1. InGa2N2As [Imm2]: PBEsol (remark: without LO-TO splitting) highest-frequency Γ mode without LO–TO splitting 527 cm^-1
2. Ru$_4$Ti$_3$W [No. 166]: SevenNet-0 (machine-learned potential) (remark: without LO-TO splitting) highest-frequency Γ mode without LO–TO splitting 190 cm^-1
3. KO$_6$RuTe [No. 149]: PBEsol (remark: not the ground state; without LO-TO splitting) highest-frequency Γ mode without LO–TO splitting 647 cm^-1
4. Ag$_2$Al$_2$Sr [No. 129]: PBEsol (remark: without LO-TO splitting) highest-frequency Γ mode without LO–TO splitting 263 cm^-1
5. C$_2$Nb$_2$TaV [No. 156]: PBEsol (remark: without LO-TO splitting) highest-frequency Γ mode without LO–TO splitting 663 cm^-1
6. AlAs$_5$B$_2$Ga$_2$ [No. 160]: PBEsol (remark: without LO-TO splitting) highest-frequency Γ mode without LO–TO splitting 650 cm^-1
7. Hf$_2$O$_8$TiW [No. 35]: PBEsol (remark: without LO-TO splitting) highest-frequency Γ mode without LO–TO splitting 741 cm^-1
8. CoIr$_3$Ru$_3$ [No. 160]: PET-OMat-S (machine-learned potential) (remark: without LO-TO splitting) highest-frequency Γ mode without LO–TO splitting 250 cm^-1
9. Al$_2$CaSe$_4$ [No. 97]: PET-MAD-S 1.6 (machine-learned potential) (remark: without LO-TO splitting) highest-frequency Γ mode without LO–TO splitting 435 cm^-1
10. Al$_2$Au$_2$Zr [No. 129]: PBEsol (remark: without LO-TO splitting) highest-frequency Γ mode without LO–TO splitting 421 cm^-1
11. BeGeTe$_4$Tl$_2$ [No. 121]: PET-OMat-S (machine-learned potential) (remark: without LO-TO splitting) highest-frequency Γ mode without LO–TO splitting 412 cm^-1
12. CdHgZnSe3 [Cm]: Stillinger-Weber (force field) (remark: without LO-TO splitting) highest-frequency Γ mode without LO–TO splitting 309 cm^-1
13. PdRh$_2$Sn [No. 139]: PET-OMAD-S (machine-learned potential) (remark: without LO-TO splitting) highest-frequency Γ mode without LO–TO splitting 220 cm^-1
14. Rb2Co2NiS4 [Fmmm]: SevenNet-l3i5 (machine-learned potential) (remark: doubtful: it relaxed to a cell whose proportions differ from the given one's by over 8%; without LO-TO splitting) highest-frequency Γ mode without LO–TO splitting 426 cm^-1
15. Mo$_2$Se$_4$Te$_2$W [No. 8]: PET-OMat-S+D3(BJ) (machine-learned potential) (remark: without LO-TO splitting) highest-frequency Γ mode without LO–TO splitting 322 cm^-1
16. TiCu3 [P63/mmc]: EAM (force field) (remark: without LO-TO splitting) highest-frequency Γ mode without LO–TO splitting 290 cm^-1
17. GaMnPd$_2$ [No. 139]: MACE-MPA-0 (machine-learned potential) (remark: without LO-TO splitting) highest-frequency Γ mode without LO–TO splitting 207 cm^-1
18. W3B2 [P4/mbm]: PBEsol (remark: without LO-TO splitting) highest-frequency Γ mode without LO–TO splitting 590 cm^-1
19. In3Ga2P5 [I-4m2]: PBEsol (remark: without LO-TO splitting) highest-frequency Γ mode without LO–TO splitting 353 cm^-1
20. Ag$_4$Ga$_5$Zn$_2$ [No. 12]: PBEsol (remark: without LO-TO splitting) highest-frequency Γ mode without LO–TO splitting 196 cm^-1
21. Pt$_3$RhSb$_8$ [No. 148]: PBEsol (remark: without LO-TO splitting) highest-frequency Γ mode without LO–TO splitting 212 cm^-1
22. Hf$_2$N$_5$NbZr$_2$ [No. 44]: r²SCAN (remark: without LO-TO splitting) highest-frequency Γ mode without LO–TO splitting 548 cm^-1
23. ScTiIrNi [F-43m]: PBEsol (remark: without LO-TO splitting) highest-frequency Γ mode without LO–TO splitting 283 cm^-1
24. W6Ni7 [R-3m]: PBEsol (remark: without LO-TO splitting) highest-frequency Γ mode without LO–TO splitting 402 cm^-1
25. AgCuScY [No. 216]: PBEsol (remark: without LO-TO splitting) highest-frequency Γ mode without LO–TO splitting 190 cm^-1
26. CdCl$_6$CrTl [No. 149]: PBEsol (remark: without LO-TO splitting) highest-frequency Γ mode without LO–TO splitting 318 cm^-1
27. PtNi2CuAl4 [P4mm]: MACE-MPA-0 (machine-learned potential) (remark: without LO-TO splitting) highest-frequency Γ mode without LO–TO splitting 338 cm^-1
28. Mg2ScPd2 [P-3m1]: PET-OMAD-S (machine-learned potential) (remark: without LO-TO splitting) highest-frequency Γ mode without LO–TO splitting 272 cm^-1
29. AgAl$_2$Co [No. 119]: PBEsol (remark: without LO-TO splitting) highest-frequency Γ mode without LO–TO splitting 351 cm^-1
30. Mo$_8$Ta$_2$W [No. 12]: EAM (force field) (remark: without LO-TO splitting) highest-frequency Γ mode without LO–TO splitting 255 cm^-1
31. NbReS$_4$ [No. 2]: rVV10 (remark: without LO-TO splitting) highest-frequency Γ mode without LO–TO splitting 422 cm^-1
32. Ag$_2$In$_3$ [No. 127]: PET-OMat-S (machine-learned potential) (remark: without LO-TO splitting) highest-frequency Γ mode without LO–TO splitting 129 cm^-1